Simulation summary

compound & case & method & remark & soft-mode wavenumber along a [cm⁻¹] & b-axis soft-mode frequency [cm⁻¹] & polar soft-mode frequency ω_SM along c [cm⁻¹] & soft-mode share of the a-axis lattice permittivity & Δε_soft/ε_ion along b & fraction of the c-axis ionic permittivity due to the soft mode \\
\hline
anatase cell of 8 TiO₂ units with yttrium replacing 2 of the titanium atoms and 2 H in the interstices & lowest-energy config. found, stress σ = 0, s.g. P1, ideal anatase axes a ≤ b & r²SCAN+rVV10 & this method missed its lab check; the anatase cell is partly reconstructed & 77 & 42 & 238 & 0.19 & 0.17 & 0.16 \\
anatase TiO₂ co-doped with 1 Be and 2 Ta on Ti sites per 16 formula units & lowest-energy config. found, stress σ = 0, s.g. P1, ideal anatase axes a ≤ b & DFT-LDA & the same calculation in r2SCAN+rVV10 missed its lab check; the cell is polar, so this may be a frozen ferroelectric's response & 245 & 253 & 338 & 0.09 & 0.18 & 0.19 \\
superlattice of alternating rutile TiO₂ and SnO₂ layers in the (100) orientation & 1 and 1 cation planes in turn, stress-free, space group Cmm2, the ideal rutile cell's axes & DFT-LDA & the same calculation in r2SCAN+rVV10 missed its lab check; the cell is polar, so this may be a frozen ferroelectric's response; undoped rutile TiO2 comes out much too soft & 237 & 237 & 108 & 0.32 & 0.32 & 0.71 \\
BaTiO₃ perovskite (2 Al_Ti + 1 O vacancy per 8 f.u.) & most favorable arrangement found, cell and ions relaxed, space group P4mm, referred to pseudo-cubic axes a ≤ b ≤ c & r²SCAN+rVV10 & this method missed its lab check; the cell is polar, so this may be a frozen ferroelectric's response & 105 & 105 & 176 & 0.57 & 0.57 & 0.37 \\